First-principles data

According to r2SCAN+U shifted to the HSE06 gap, VSbO2Br (#11) has a direct absorption edge (α = 1 μm⁻¹) of 3.22 eV, a calculated energy difference ΔE (absorption onset minus band gap) of 0.23 eV, a direct absorption edge (α = 10 μm⁻¹) of 3.59 eV, a coefficient of direct absorption for 589 nm light of 0.00 per μm and an ideal PCE at 0.5 μm absorber thickness (direct transitions only) of 2.7 %.
At the r2SCAN shifted to the HSE06 gap level, LiCmW2O8 (#2) shows a direct absorption edge (α = 1 μm⁻¹) of 4.75 eV, a calculated energy difference ΔE (absorption onset minus band gap) of 0.11 eV, a direct absorption edge (α = 10 μm⁻¹) of 5.17 eV, a coefficient of direct absorption for 589 nm light of 0.00 per μm and an ideal PCE at 0.5 μm absorber thickness (direct transitions only) of 0.0 %.
At the r2SCAN shifted to the HSE06 gap level, LaZrO2N (Pnma) shows a direct absorption edge (α = 1 μm⁻¹) of 3.05 eV, a calculated energy difference ΔE (absorption onset minus band gap) of 0.21 eV, a direct absorption edge (α = 10 μm⁻¹) of 3.78 eV, a coefficient of direct absorption for 589 nm light of 0.00 per μm and an ideal PCE at 0.5 μm absorber thickness (direct transitions only) of 4.3 %.
According to r2SCAN+U shifted to the HSE06 gap, ZnNiF4 (#65) has a direct absorption edge (α = 1 μm⁻¹) of 6.52 eV, a calculated energy difference ΔE (absorption onset minus band gap) of 0.76 eV, a direct absorption edge (α = 10 μm⁻¹) of 7.44 eV, a coefficient of direct absorption for 589 nm light of 0.00 per μm and an ideal PCE at 0.5 μm absorber thickness (direct transitions only) of 0.0 %.